First-principles data

At the PBEsol level, a neutral In self-interstitial in InYSe3 (space group No. 148) (30-atom cell, from the pure elements) shows a defect formation energy of 0.87 eV.